Relaxed structures from a DFT study of the reaction La-O + NH3 → La-NH2 + H-O of one molecule with one La-O bond in amorphous La2O3

They can include metastable forms, forms that only their symmetry keeps from distorting, and reference structures, such as a clean host or a free molecule. Many lattices were held, and may come from another functional. Learned potentials proposed many of the starting structures, and made any amorphous part.

A cell of the film after the reaction (3 H, 42 La, 1 N and 63 O atoms), relaxed in r2SCAN+rVV10:
109
Lattice="12.3345 0.0095 0.8775 -0.0024 11.913 -0.1963 0.8781 -0.1907 12.3965" pbc="T T T"
O 1.138 3.718 0.246
La 3.106 4.737 0.543
O 8.071 3.437 0.597
La 5.299 7.809 0.745
O 3.336 9.059 0.704
La 11.348 10.21 0.77
O 1.483 6.509 0.971
La 1.16 1.447 1.069
O 5.15 3.515 1.056
O 5.635 0.412 1.345
O 9.087 6.01 1.719
O 0.296 9.697 1.824
La 9.713 2.212 1.888
O 2.868 0.23 1.994
La 11.648 5.421 1.951
O 9.428 9.453 2.036
La 7.385 10.947 1.978
La 6.896 4.689 2.298
La 1.919 8.181 2.451
O 4.242 6.585 2.597
O 6.674 8.575 2.723
O 2.368 3.165 2.761
La 4.497 1.779 2.999
O 9.153 0.328 3.244
O 11.112 3.534 3.393
O 8.202 3.164 3.52
La 8.864 7.625 3.481
O 12.412 0.579 3.827
La 1.891 11.267 3.842
La 10.772 10.77 4.03
O 10.884 6.452 4.059
O 6.343 0.13 4.155
O 5.123 3.837 4.171
La 2.972 5.008 4.202
O 7.308 6.054 4.541
O 1.55 6.997 4.454
La 5.403 7.77 4.479
O 3.533 9.431 4.657
O 3.538 0.815 4.944
La 8.074 1.289 5.139
La 12.527 2.543 5.076
La 9.61 4.574 5.057
O 9.525 9.005 5.218
O 0.863 0.784 5.718
O 1.52 3.813 5.666
O 12.466 9.944 5.667
La 5.057 11.185 5.701
O 4.166 6.221 5.969
La 11.536 7.724 6.046
O 9.846 11.828 5.986
La 6.056 4.556 6.171
La 2.382 8.066 6.444
O 6.152 9.126 6.423
O 7.996 3.328 6.488
O 10.885 3.226 6.605
La 2.559 1.909 6.91
O 10.233 5.963 6.94
La 8.482 10.132 6.971
O 6.947 0.262 7.189
O 4.655 3.17 7.518
O 1.178 9.808 7.644
La 11.833 11.29 7.611
O 3.909 0.059 7.851
O 10.536 9.053 7.998
La 12.196 4.563 8.105
O 12.844 6.849 8.094
La 9.151 2.582 8.417
O 1.83 3.706 8.427
O 6.237 6.086 8.519
La 3.634 5.147 8.619
La 8.915 6.814 8.581
O 3.334 7.502 8.608
La 5.54 8.39 8.65
O 0.939 0.81 8.922
La 5.654 1.271 8.936
O 7.776 8.95 8.995
H 1.189 6.1 9.191
O 9.926 0.268 9.331
La 2.47 10.977 9.317
O 8.736 4.738 9.501
O 10.994 3.152 9.764
La 12.068 8.372 9.847
O 7.237 2.59 9.95
N 1.386 6 10.195
O 4.301 9.622 10.265
O 10.339 6.82 10.431
La 1.904 2.72 10.509
O 4.094 3.775 10.528
La 6.584 4.859 10.515
H 0.786 5.216 10.483
La 8.59 10.614 10.55
O 1.301 9.37 10.59
O 6.489 -0.056 10.744
La 11.283 1.134 11.05
La 2.98 7.79 11.207
O 3.194 0.642 11.309
O 10.642 9.63 11.332
O 4.91 6.413 11.43
La 10.117 4.623 11.51
La 7.364 1.725 12.196
O 7.775 6.046 12.21
H 12.639 6.984 12.158
La 4.855 11.017 12.176
O 7.69 9.348 12.375
O 9.31 0.368 12.511
O 11.809 3.385 12.508
La 9.602 7.748 12.517
O 12.043 7.327 12.872
O 12.448 0.494 13.075

A cell of the film with the gas or its products, at a minimum along the reaction's path (3 H, 42 La, 1 N and 63 O atoms), relaxed in r2SCAN+rVV10:
109
Lattice="12.0258 0.2305 0.2286 0.2256 12.416 -0.3189 0.2432 -0.3298 12.134" pbc="T T T"
O 5.479 1.721 0.216
O 0.169 3.204 0.165
O 4.575 8.704 0.302
La 6.429 10.289 0.32
O 1.672 6.56 0.406
La 2.211 8.863 0.46
O 9.822 1.237 0.657
O 7.749 3.378 0.711
O 9.578 5.483 0.672
O 6.665 6.02 0.72
La 10.488 10.033 0.682
La 0.069 0.635 0.845
La 3.724 0.481 1.225
O 8.383 9.236 1.297
La 7.579 1.292 1.501
La 11.463 6.514 1.521
La 2.06 3.731 1.666
La 5.037 7.03 1.967
O 2.499 11.281 2.03
O 5.644 11.692 2.112
O 11.281 11.629 2.2
O 11.729 8.693 2.413
La 8.085 4.918 2.526
O 3.512 5.371 2.754
O 2.885 8.44 2.77
O 0.287 1.889 2.975
O 3.422 2.156 3.007
O 0.698 5.032 2.982
O 6.048 8.705 3.279
La 0.791 10.212 3.265
O 8.266 12.446 3.351
O 9.955 6.147 3.623
La 8.078 9.971 3.649
La 4.266 10.174 3.584
O 6.421 2.83 3.725
O 9.274 3.131 3.736
O 6.243 5.849 3.831
La 1.886 6.766 3.95
La 10.266 0.817 4.078
La 5.68 0.693 4.365
La 4.608 4.18 4.421
La 11.184 4.21 4.545
La 1.89 1.285 4.718
O 0.433 12.018 4.684
O 3.881 12.125 4.999
O 10.05 10.509 5.143
O 6.54 10.944 5.09
La 10.494 7.875 5.31
O 0.925 8.745 5.315
La 6.127 7.479 5.55
O 8.226 8.321 5.558
La 7.833 3.149 5.711
O 4.234 9.013 5.694
O 3.083 6.077 5.79
O 3.277 2.905 5.939
O 0.291 2.72 6.098
O 11.777 5.96 6.06
O 9.369 1.47 6.175
La 8.394 11.959 6.452
O 6.416 1.273 6.551
O 5.983 4.359 6.688
La 11.898 10.935 6.776
La 1.707 4.463 6.94
La 4.999 11.047 6.927
La 2.562 8.185 7.148
H 1.019 1.372 7.295
O 9.206 4.229 7.359
O 10.562 8.173 7.742
N 1.206 0.479 7.792
La 4.65 2.469 7.829
O 10.258 12.032 7.912
H 2.224 0.44 7.98
O 6.452 7.431 7.954
La 10.508 2.172 8.116
O 7.145 11.046 8.242
La 10.753 5.752 8.317
O 1.21 9.85 8.264
O 3.991 9.641 8.423
O 1.189 6.347 8.525
La 6.914 5.199 8.636
La 8.452 8.836 8.599
H 0.686 0.454 8.721
O 2.797 3.66 8.802
O 3.997 0.326 8.855
O 11.578 3.811 9.521
O 8.851 6.387 9.509
O 6.105 2.941 9.628
O 9.112 1.824 9.926
La 5.107 8.173 9.934
La 12.098 8.567 9.882
La 2.681 11.024 9.874
O 5.065 5.789 10.143
La 6.104 0.26 10.3
O 2.702 8.042 10.324
O 10.072 9.713 10.266
La 10.07 12.098 10.258
La 1.58 2.312 10.362
La 2.717 5.581 10.413
O 11.966 0.817 10.474
O 7.277 8.583 10.648
O 4.878 11.07 11.08
O 0.829 10.096 11.438
O 7.928 11.78 11.521
La 10.149 3.099 11.648
O 2.327 0.512 11.776
O 3.37 3.608 11.751
La 5.782 3.679 11.76
La 8.664 6.965 11.781
O 11.076 7.588 11.834

A cell of the film after the reaction (3 H, 42 La, 1 N and 63 O atoms), relaxed in r2SCAN+rVV10:
109
Lattice="12.0258 0.2305 0.2286 0.2256 12.416 -0.3189 0.2432 -0.3298 12.134" pbc="T T T"
O 0.164 3.097 0.09
O 5.43 1.723 0.241
O 4.576 8.687 0.319
O 1.634 6.563 0.393
La 6.413 10.262 0.361
La 2.197 8.874 0.478
O 9.776 1.209 0.583
La 10.482 10.068 0.641
O 7.736 3.376 0.685
O 9.587 5.474 0.668
O 6.66 6.016 0.729
La 0.045 0.621 0.795
La 3.677 0.466 1.236
O 8.398 9.239 1.301
La 7.551 1.308 1.512
La 11.438 6.564 1.53
La 1.997 3.706 1.661
La 5.028 7.024 1.98
O 2.496 11.237 2.02
O 5.61 11.703 2.111
O 11.268 11.646 2.183
O 11.771 8.747 2.326
La 8.089 4.924 2.51
O 3.495 5.348 2.739
O 2.894 8.418 2.783
O 0.322 1.876 2.908
O 3.421 2.161 2.998
O 0.659 5.039 2.957
O 6.069 8.715 3.268
La 0.762 10.227 3.276
O 8.279 12.432 3.334
O 9.933 6.23 3.644
La 8.109 9.973 3.647
La 4.26 10.163 3.588
O 6.441 2.82 3.712
O 9.28 3.152 3.717
O 6.25 5.85 3.831
La 10.287 0.864 4.032
La 1.876 6.748 3.956
La 5.686 0.684 4.363
La 4.619 4.17 4.392
La 11.144 4.293 4.6
La 1.893 1.316 4.724
O 0.438 12.074 4.669
O 3.894 12.121 5.013
O 10.122 10.482 5.119
O 6.562 10.947 5.077
O 0.953 8.783 5.32
La 10.509 7.941 5.375
La 6.144 7.481 5.553
La 7.859 3.142 5.71
O 8.222 8.389 5.681
O 4.269 9.011 5.693
O 3.127 6.08 5.773
O 3.311 2.914 5.93
O 0.335 2.791 6.017
O 11.883 6.038 6.037
O 9.403 1.447 6.142
La 8.434 11.948 6.432
O 6.445 1.256 6.542
O 6.014 4.335 6.702
La 11.986 11.04 6.8
La 1.751 4.481 6.933
La 5.04 11.042 6.917
O 9.437 4.237 7.132
La 2.579 8.185 7.129
H 1.137 1.409 7.364
La 4.672 2.442 7.802
O 10.555 8.133 7.781
O 10.279 12.04 7.899
H 2.136 0.318 7.964
N 1.135 0.567 7.963
La 10.645 2.14 8.027
O 6.423 7.419 7.967
O 1.242 9.84 8.25
La 10.781 5.732 8.312
O 7.226 11.077 8.284
O 4.025 9.633 8.405
O 1.205 6.356 8.529
La 8.431 8.805 8.572
La 6.844 5.202 8.676
O 2.859 3.69 8.796
O 4.078 0.296 8.865
H 0.226 0.323 9.45
O 11.665 3.777 9.484
O 8.834 6.302 9.499
O 6.068 2.933 9.652
O 9.165 1.902 9.826
La 2.702 10.991 9.849
La 12.094 8.582 9.872
La 5.1 8.188 9.958
O 5.062 5.796 10.169
O 10.067 9.753 10.242
La 9.817 12.096 10.201
La 6.011 0.248 10.322
La 1.661 2.305 10.295
O 2.71 8.059 10.327
La 2.697 5.602 10.417
O 11.835 0.715 10.568
O 7.285 8.58 10.649
O 4.848 11.025 11.094
O 0.849 10.075 11.428
La 10.148 3.097 11.6
O 7.849 11.774 11.563
O 2.315 0.474 11.707
O 3.319 3.587 11.733
La 5.746 3.673 11.782
La 8.659 6.951 11.767
O 11.038 7.596 11.799

A cell of the film with the gas or its products, at a minimum along the reaction's path (3 H, 42 La, 1 N and 63 O atoms), relaxed in r2SCAN+rVV10:
109
Lattice="12.0258 0.2305 0.2286 0.2256 12.416 -0.3189 0.2432 -0.3298 12.134" pbc="T T T"
O 5.545 1.597 0.135
O 0.184 2.977 0.067
O 4.498 8.734 0.334
La 6.441 10.162 0.329
O 9.955 1.129 0.489
O 1.695 6.456 0.478
La 2.138 8.855 0.493
La 10.53 9.968 0.685
O 7.793 3.226 0.762
O 9.575 5.364 0.758
O 6.665 5.886 0.775
La 3.711 0.393 1.061
La 0.132 0.627 1.054
O 8.427 9.189 1.296
La 7.645 1.086 1.352
La 2.117 3.764 1.631
La 11.434 6.482 1.584
O 2.381 11.241 1.917
La 5.038 7.019 1.955
O 5.692 11.767 1.994
O 11.235 11.614 2.25
O 11.931 8.716 2.269
La 8.036 4.78 2.587
O 3.37 2.042 2.822
O 3.532 5.35 2.784
O 2.879 8.418 2.771
O 0.686 4.97 2.99
O 0.176 1.844 3.079
O 6.087 8.819 3.079
La 0.72 10.207 3.387
La 8.105 10.079 3.529
La 4.252 10.21 3.457
O 9.927 6.232 3.646
O 8.013 0.056 3.67
O 6.452 2.941 3.894
O 6.24 6.045 3.894
La 1.871 6.738 3.908
O 9.27 3.058 3.979
La 10.268 0.736 4.218
La 5.617 0.764 4.279
La 11.173 4.211 4.646
La 4.705 4.356 4.582
La 1.912 1.352 4.711
O 10.318 10.466 4.873
O 6.355 10.913 4.931
O 0.516 12.077 4.915
O 3.822 12.162 4.855
H 8.786 6.005 4.957
O 0.814 8.701 5.335
La 6.213 7.851 5.547
La 10.458 7.926 5.469
O 4.118 9.076 5.584
H 7.397 5.491 5.733
O 8.232 8.923 5.743
O 3.079 6.063 5.78
La 7.896 2.848 5.926
O 3.374 2.911 5.922
N 8.323 5.905 5.893
O 0.409 2.734 6.07
O 11.805 5.967 6.099
O 9.434 1.034 6.393
H 8.881 5.205 6.436
La 8.214 11.619 6.411
O 6.333 1.064 6.588
O 6.055 4.227 6.726
La 11.743 10.936 6.848
La 4.788 11.153 6.832
La 1.755 4.463 6.951
La 2.503 8.165 7.064
O 9.663 3.915 7.168
O 10.484 7.995 7.831
La 4.684 2.444 7.865
O 6.263 7.565 7.906
La 10.912 1.997 8.025
O 9.784 11.072 8.044
O 1.03 9.684 8.171
O 6.828 10.867 8.172
O 3.772 9.711 8.308
La 10.756 5.603 8.362
O 1.15 6.247 8.565
La 6.693 5.386 8.674
La 8.455 8.934 8.671
O 2.847 3.65 8.819
O 3.94 0.39 8.874
O 0.33 0.211 9.135
O 11.702 3.668 9.54
O 6.186 3.06 9.617
O 8.804 6.05 9.588
La 2.339 11.078 9.661
O 9.478 1.582 9.853
La 4.973 8.392 9.896
La 12.048 8.412 9.876
O 4.964 5.936 10.131
La 6.09 0.065 10.219
La 1.66 2.186 10.243
La 10.276 11.895 10.227
O 2.591 8.041 10.345
La 2.705 5.564 10.446
O 9.983 9.495 10.428
O 7.204 8.421 10.667
O 4.976 10.957 11.014
O 0.618 10.188 11.26
O 8.03 11.641 11.387
La 10.168 3.042 11.601
O 2.187 0.376 11.679
O 3.41 3.499 11.714
La 5.832 3.563 11.773
La 8.679 6.856 11.777
O 11.092 7.441 11.847

A cell of the film with the gas or its products, at a minimum along the reaction's path (3 H, 42 La, 1 N and 63 O atoms), relaxed in r2SCAN+rVV10:
109
Lattice="12.0258 0.2305 0.2286 0.2256 12.416 -0.3189 0.2432 -0.3298 12.134" pbc="T T T"
O 0.157 3.05 0.138
O 5.547 1.622 0.162
O 4.473 8.758 0.28
La 6.432 10.173 0.34
O 1.826 6.492 0.487
La 2.139 8.87 0.474
O 9.942 1.13 0.576
O 9.58 5.443 0.585
O 6.7 5.996 0.695
O 7.784 3.284 0.832
La 10.593 9.969 0.768
La 3.712 0.385 1.065
La 0.111 0.671 1.106
O 8.451 9.219 1.284
La 7.631 1.105 1.39
La 11.525 6.428 1.479
La 2.214 3.75 1.632
La 4.991 7.037 1.883
O 2.402 11.231 1.908
O 5.698 11.785 2.015
O 11.282 11.623 2.328
La 8.056 5.026 2.438
O 11.962 8.692 2.353
O 3.585 5.329 2.793
O 2.91 8.437 2.764
O 3.33 1.995 2.869
O 0.784 4.971 2.926
O 6.043 8.833 3.019
O 0.102 1.871 3.17
O 10.063 6.226 3.374
La 0.803 10.226 3.399
La 8.06 10.06 3.542
La 4.26 10.228 3.473
O 8.012 0.082 3.666
O 6.265 6.063 3.807
La 1.897 6.747 3.918
O 9.192 3.178 4.004
O 6.405 2.897 4.089
La 10.238 0.692 4.305
La 5.608 0.773 4.326
H 8.959 4.006 4.52
La 11.289 4.282 4.545
La 4.735 4.387 4.637
La 1.876 1.37 4.779
O 10.16 10.551 4.944
O 0.476 12.077 4.946
O 3.777 12.174 4.89
H 8.505 6.089 4.986
O 6.369 10.911 4.976
La 10.464 7.838 5.305
O 0.826 8.762 5.328
La 6.115 7.745 5.526
O 8.198 8.637 5.527
O 4.115 9.083 5.592
N 8.935 5.48 5.69
O 3.154 6.11 5.793
O 3.314 2.939 5.945
O 12.051 6.04 5.886
O 0.245 2.847 6.146
La 7.788 2.901 6.197
O 9.373 1.093 6.446
H 8.25 5.488 6.452
La 8.189 11.657 6.467
O 6.275 1.056 6.699
La 11.672 10.861 6.837
O 5.969 4.289 6.852
La 4.771 11.16 6.861
La 1.738 4.524 6.959
La 2.467 8.193 7.065
O 10.512 8.019 7.675
O 9.176 3.8 7.829
La 4.59 2.453 7.934
O 6.345 7.5 7.883
O 9.759 11.077 8.094
La 10.809 1.991 8.153
La 10.607 5.56 8.172
O 1.002 9.727 8.194
O 6.8 10.84 8.187
O 3.744 9.719 8.317
O 1.127 6.269 8.533
La 8.457 8.865 8.627
La 6.748 5.349 8.765
O 3.894 0.389 8.904
O 2.782 3.663 8.85
O 0.318 0.293 9.236
O 8.875 6.351 9.466
O 11.625 3.695 9.591
O 6.16 3 9.659
La 2.304 11.123 9.676
La 12.016 8.388 9.828
La 4.972 8.402 9.875
O 9.421 1.479 9.97
O 4.963 5.943 10.135
La 6.115 0.084 10.233
La 1.586 2.222 10.281
O 2.562 8.064 10.331
La 10.261 11.815 10.312
La 2.712 5.588 10.435
O 9.916 9.38 10.447
O 7.169 8.464 10.652
O 4.981 10.994 11.029
O 0.529 10.278 11.255
O 8.02 11.648 11.434
La 10.14 3.037 11.613
O 2.16 0.422 11.729
O 3.441 3.525 11.708
La 8.771 7.015 11.703
La 5.834 3.571 11.791
O 11.237 7.526 11.878

A cell of the film after the reaction (3 H, 42 La, 1 N and 63 O atoms), relaxed in r2SCAN+rVV10:
109
Lattice="12.0258 0.2305 0.2286 0.2256 12.416 -0.3189 0.2432 -0.3298 12.134" pbc="T T T"
O 0.159 3.051 0.124
O 5.539 1.639 0.193
O 4.47 8.769 0.32
La 6.441 10.201 0.35
O 1.799 6.494 0.511
La 2.135 8.863 0.493
O 9.948 1.137 0.565
O 9.582 5.464 0.571
O 6.683 6.021 0.703
O 7.793 3.307 0.763
La 10.578 9.96 0.786
La 3.72 0.402 1.115
La 0.109 0.656 1.092
O 8.434 9.208 1.296
La 7.658 1.141 1.382
La 11.503 6.428 1.501
La 2.162 3.73 1.643
La 4.978 7.04 1.91
O 2.416 11.25 1.946
O 5.677 11.758 2.061
O 11.314 11.593 2.318
La 8.046 5.018 2.44
O 11.891 8.657 2.43
O 3.553 5.316 2.795
O 2.872 8.438 2.795
O 3.4 2.066 2.92
O 0.707 4.914 2.953
O 6.028 8.795 3.116
O 0.14 1.846 3.154
O 9.997 6.154 3.406
La 0.827 10.201 3.407
La 4.262 10.226 3.502
O 8.022 0.076 3.629
La 8.051 10.052 3.588
H 8.138 2.782 3.728
O 9.142 2.968 3.799
O 6.238 5.998 3.802
O 6.601 2.935 3.873
La 1.857 6.703 3.922
La 10.255 0.645 4.297
La 5.677 0.786 4.34
La 11.142 4.239 4.534
La 4.728 4.309 4.556
La 1.884 1.361 4.777
O 3.839 12.197 4.89
H 8.618 6.043 5.044
O 10.111 10.605 4.985
O 6.423 10.993 5.014
O 0.515 12.032 4.966
La 10.461 7.834 5.31
O 0.842 8.739 5.346
La 6.109 7.668 5.529
O 8.185 8.585 5.495
O 4.157 9.085 5.624
O 3.154 6.084 5.76
O 3.322 2.943 5.936
N 8.965 5.624 5.912
O 12.008 5.997 5.868
O 0.226 2.839 6.107
La 7.924 3.126 6.18
O 9.402 1.229 6.409
La 8.21 11.812 6.504
O 6.35 1.215 6.632
H 8.281 5.943 6.611
O 5.98 4.345 6.812
La 1.727 4.506 6.94
La 11.682 10.818 6.852
La 4.795 11.149 6.877
La 2.49 8.179 7.074
O 10.534 8.091 7.672
La 4.637 2.482 7.904
O 9.192 3.804 7.94
O 6.351 7.518 7.906
O 9.778 11.14 8.096
La 10.851 1.986 8.161
La 10.613 5.585 8.166
O 1.031 9.717 8.215
O 6.822 10.919 8.193
O 3.763 9.718 8.341
O 1.154 6.297 8.506
La 8.457 8.904 8.619
O 2.811 3.68 8.834
La 6.746 5.364 8.779
O 3.94 0.409 8.899
O 0.364 0.298 9.258
O 8.874 6.396 9.452
O 11.69 3.708 9.559
O 6.153 3.034 9.672
La 2.321 11.125 9.699
La 12.021 8.397 9.838
La 4.971 8.399 9.904
O 9.456 1.484 9.966
O 4.955 5.953 10.152
La 6.09 0.11 10.261
La 1.628 2.229 10.28
La 10.266 11.823 10.325
La 2.7 5.585 10.438
O 2.566 8.058 10.364
O 9.919 9.391 10.445
O 7.169 8.498 10.656
O 4.971 11.01 11.06
O 0.536 10.281 11.275
O 8.019 11.66 11.446
La 10.153 3.054 11.594
O 3.417 3.538 11.723
La 8.76 7.028 11.702
O 2.188 0.433 11.756
La 5.82 3.589 11.808
O 11.246 7.539 11.896

A cell of the film with the gas or its products, at a minimum along the reaction's path (3 H, 42 La, 1 N and 63 O atoms), relaxed in r2SCAN+rVV10:
109
Lattice="12.3345 0.0095 0.8775 -0.0024 11.913 -0.1963 0.8781 -0.1907 12.3965" pbc="T T T"
La 4.391 7.876 0.253
La 4.033 11.187 0.442
O 5.04 3.532 0.555
O 7.87 3.666 0.553
O 10.753 3.434 0.778
O 1.101 6.488 0.786
La 10.866 10.327 0.798
La 3.069 4.719 0.961
La 1.099 1.374 1.137
O 8.757 6.374 1.416
O 5.895 0.379 1.642
La 6.629 5.029 1.924
O 3.26 9.546 1.897
O 9.046 9.408 1.989
La 9.185 2.304 2.088
O 6.288 8.512 2.124
O 3.04 0.661 2.282
La 11.869 4.806 2.346
O 3.696 6.601 2.35
La 1.479 8.114 2.392
O 12.295 9.686 2.613
La 7.196 10.731 2.723
O 1.326 3.831 2.823
O 0.263 0.648 3.129
O 9.122 0.248 3.38
La 4.856 1.724 3.351
La 8.781 7.574 3.455
O 4.725 4.043 3.618
O 7.642 3.247 3.783
O 10.659 3.243 3.811
La 2.111 11.235 3.94
O 10.79 6.23 4.005
La 5.092 7.889 3.978
O 6.951 6.201 4.071
La 10.959 10.899 4.125
La 2.716 5.08 4.432
O 6.364 0.381 4.517
O 1.419 7.035 4.533
O 6.751 9.474 4.869
O 9.846 9.061 4.958
O 3.551 9.5 5.077
O 3.702 0.644 5.173
La 9.439 4.639 5.279
La 8.284 1.26 5.438
La 12.405 2.588 5.434
La 6.142 4.444 5.482
O 4.354 6.161 5.828
O 12.69 9.789 5.806
O 1.006 0.798 5.85
O 1.656 3.721 5.971
La 11.388 7.586 5.953
La 5.164 11.011 5.982
O 10.084 -0.061 6.311
O 9.179 6.682 6.485
La 2.077 8.261 6.544
La 8.528 9.857 6.695
O 7.913 3.158 6.796
O 10.914 3.827 6.837
H 4.771 7.663 6.835
O 4.788 3.115 6.851
La 2.688 1.809 7.088
O 7.259 -0.074 7.211
N 4.888 8.28 7.671
La 11.936 11.3 7.733
O 12.244 7.053 8.005
O 1.137 9.81 8.012
H 5.69 7.785 8.11
La 4.203 5.134 8.226
H 4.099 7.962 8.271
O 10.323 9.612 8.321
O 4.367 -0.006 8.361
O 2.511 6.767 8.434
La 6.167 1.654 8.495
La 9.592 2.896 8.655
La 8.487 6.841 8.691
O 2.366 3.76 8.751
La 12.841 4.908 8.838
O 6.341 5.963 8.797
O 7.588 9.162 8.778
O 1.46 0.936 9.158
O 10.52 0.668 9.446
La 5.669 10.013 9.633
O 4.987 3.282 9.736
O 8.902 4.813 9.75
O 7.718 2.424 9.995
La 11.668 8.285 9.981
La 2.169 10.799 9.982
O 11.39 3.508 10.053
La 9.042 10.995 10.083
La 3.053 2.367 10.446
O 6.708 -0.042 10.568
La 6.673 4.61 10.73
O 9.73 7.137 10.694
La 2.177 7.005 10.847
O 0.828 9.027 10.84
O 3.873 9.094 10.93
O 12.46 6.117 10.983
La 11.745 1.566 11.302
O 4.287 5.813 11.383
O 10.286 9.717 11.428
O 3.472 0.317 11.722
La 10.378 5.021 11.701
O 6.692 9.32 11.768
La 7.478 1.595 12.171
O 9.704 0.691 12.386
O 2.269 3.23 12.399
O 7.073 6.235 12.394
La 8.679 8.113 12.517
O 12.968 0.108 12.778

A cell of the film with the gas or its products, at a minimum along the reaction's path (3 H, 42 La, 1 N and 63 O atoms), relaxed in r2SCAN+rVV10:
109
Lattice="12.3345 0.0095 0.8775 -0.0024 11.913 -0.1963 0.8781 -0.1907 12.3965" pbc="T T T"
La 3.998 7.173 0.284
La 4.233 10.787 0.321
O 1.337 3.04 0.513
O 7.944 3.534 0.569
O 1.037 6.738 0.625
O 5.225 2.93 0.742
La 1.25 0.753 0.972
O 8.644 6.331 1.29
La 3.234 3.953 1.534
O 6.142 11.835 1.46
O 9.063 9.33 1.671
La 6.652 4.939 1.952
O 3.376 9.09 1.956
La 9.348 2.431 2.206
La 1.199 8.434 2.158
O 6.485 8.404 2.245
O 3.255 0.421 2.274
O 12.392 10.398 2.291
La 12.054 4.85 2.43
O 4.02 6.175 2.4
La 7.434 10.566 2.923
O 0.466 0.93 3.143
O 1.283 4.164 3.139
La 5.176 1.522 3.228
La 8.907 7.539 3.196
O 9.217 0.326 3.443
O 7.36 2.865 3.617
O 4.547 3.775 3.618
La 4.749 8.152 3.753
O 10.605 3.513 3.914
O 10.923 6.492 3.985
O 7.412 5.857 4.133
La 11.121 11.195 4.111
La 2.253 11.573 4.146
O 1.47 7.396 4.275
O 6.526 0.244 4.611
La 2.692 5.257 4.659
O 9.824 9.288 4.679
O 6.583 9.395 4.96
O 3.605 9.845 5.112
La 6.149 4.185 5.327
O 3.982 0.917 5.435
La 9.526 4.958 5.449
La 8.364 1.28 5.545
La 12.286 2.672 5.551
O 12.663 10.1 5.67
H 6.953 6.789 5.755
O 3.868 6.894 5.872
La 11.548 7.903 5.907
O 1.191 1.01 5.952
La 5.337 11.084 6.138
O 10.578 0.845 6.167
O 1.443 3.906 6.176
H 5.34 6.839 6.226
O 4.231 4.046 6.497
La 8.407 9.365 6.513
O 7.984 3.394 6.61
N 6.35 6.713 6.592
La 2.245 8.539 6.595
O 9.343 7.028 6.667
La 2.806 2.22 7.095
O 10.82 4.06 7.1
H 6.473 7.574 7.139
O 7.592 11.673 7.178
La 11.898 11.563 7.692
O 12.52 7.224 7.931
O 10.272 9.8 7.98
O 0.985 10.091 7.954
La 4.149 5.605 8.205
O 4.382 10.845 8.41
O 7.412 8.874 8.612
La 9.309 2.736 8.663
La 12.465 4.977 8.749
O 3.231 7.768 8.69
La 8.149 6.529 8.764
O 1.642 1.598 9.128
O 2.182 4.939 9.214
O 4.628 3.041 9.422
O 10.418 0.707 9.509
La 8.656 10.971 9.507
O 5.895 6.329 9.556
La 5.271 8.821 9.621
La 5.378 0.766 9.742
O 8.457 4.52 9.83
La 11.354 8.417 9.788
La 2.207 10.729 9.876
O 11.105 3.53 10.009
O 7.489 1.859 10.145
O 9.467 7.06 10.519
La 2.678 3.184 10.643
La 1.814 7.112 10.687
O 12.128 6.317 10.802
O 6.616 11.264 10.845
La 6.373 4.14 10.889
O 9.84 9.807 11.12
La 11.792 1.682 11.252
O 3.519 9.049 11.273
O 3.814 0.282 11.456
O 12.845 9.086 11.493
La 10.204 5.004 11.695
O 4.185 4.819 11.795
O 6.24 8.656 11.797
O 13.106 0.06 12.383
La 7.862 1.223 12.368
O 6.937 5.867 12.422
La 8.398 8.069 12.391
O 10.184 0.673 12.763
La 11.403 10.425 12.853
O 11.737 3.465 13.088

A cell of the film with the gas or its products, at a minimum along the reaction's path (3 H, 42 La, 1 N and 63 O atoms), relaxed in r2SCAN+rVV10:
109
Lattice="12.3345 0.0095 0.8775 -0.0024 11.913 -0.1963 0.8781 -0.1907 12.3965" pbc="T T T"
O 1.374 3.588 0.108
La 4.602 7.946 0.335
La 3.95 11.278 0.285
O 7.911 3.655 0.514
O 5.084 3.596 0.619
O 10.801 3.292 0.812
La 11.095 10.172 0.792
O 1.046 6.569 0.924
La 0.981 1.457 1.084
La 3.099 4.748 1.136
O 8.976 6.274 1.473
O 5.823 0.379 1.575
O 3.459 9.583 1.793
O 0.191 9.866 1.793
La 6.725 5.046 1.901
O 9.188 9.425 2.028
La 9.15 2.28 2.114
O 2.932 0.733 2.196
O 6.479 8.259 2.162
La 11.772 4.895 2.416
O 3.764 6.689 2.4
La 1.658 8.21 2.467
La 7.166 10.7 2.589
O 1.154 3.894 2.91
La 4.82 1.701 3.277
O 9.026 0.24 3.376
La 8.808 7.601 3.496
O 7.349 3.074 3.631
O 4.514 4.028 3.556
O 10.476 3.304 3.885
La 2.015 11.32 3.863
O 12.465 0.744 3.967
O 10.778 6.273 4.14
La 5.214 7.804 4.054
La 10.875 10.907 4.058
O 7.062 6.068 4.167
O 6.288 0.281 4.42
La 2.593 5.095 4.485
O 1.457 7.118 4.551
O 6.866 9.462 4.737
O 3.531 9.488 4.875
O 0.39 9.816 4.926
O 9.877 9.067 4.969
O 3.631 0.653 5.146
La 8.156 1.21 5.415
La 12.275 2.598 5.436
La 6.048 4.271 5.352
La 9.39 4.747 5.42
O 0.918 0.797 5.826
O 4.344 6.045 5.819
La 5.124 10.949 5.903
O 1.576 3.667 5.979
La 11.409 7.684 6.083
O 9.992 11.827 6.075
La 2.168 8.407 6.479
O 9.182 6.767 6.606
O 7.943 3.197 6.696
H 4.78 7.847 6.659
La 8.494 9.812 6.688
O 4.773 3 6.885
La 2.63 1.79 7.04
O 10.91 3.904 6.982
O 7.137 -0.094 7.205
N 5.071 8.557 7.349
La 11.838 11.255 7.686
H 5.761 7.944 7.82
O 12.557 6.996 8.034
O 10.493 9.303 8.036
O 1.14 9.898 7.963
La 4.299 5.104 8.14
O 4.239 11.691 8.185
H 3.731 7.726 8.487
La 5.98 1.477 8.649
O 2.928 7.154 8.604
La 9.47 2.822 8.662
O 2.351 3.99 8.693
La 12.679 4.774 8.751
La 8.476 6.854 8.784
O 6.287 6.026 8.922
O 7.774 9.217 8.9
O 1.422 1.049 9.146
O 10.371 0.541 9.455
La 5.661 9.843 9.514
O 4.885 3.291 9.76
O 8.864 4.758 9.77
La 2.255 10.913 9.848
La 11.807 8.243 9.935
O 7.609 2.359 9.987
O 11.314 3.388 10.073
La 8.921 10.925 10.299
La 2.84 2.61 10.469
O 6.497 -0.106 10.623
O 9.894 7.068 10.669
La 6.621 4.603 10.771
O 1.015 8.97 10.785
O 12.604 6.058 10.961
La 2.231 6.941 11.004
O 4.049 9.238 11.052
La 11.617 1.43 11.305
O 10.443 9.685 11.401
O 3.352 0.52 11.63
O 4.359 5.854 11.608
La 10.415 4.943 11.692
O 7.008 9.339 11.843
La 7.407 1.627 12.193
O 7.278 6.216 12.341
O 9.557 0.633 12.399
La 8.888 8.041 12.535
O 12.911 0.058 12.748
